r2SCAN+rVV10 predicts that FrBaSb [P4/nmm] has a total magnetic moment per atom of 0.00 Bohr magnetons per atom.
r²SCAN gives La2Cd7In2Bi9 [Cm] a total magnetic moment per atom of 0.00 Bohr magnetons per atom.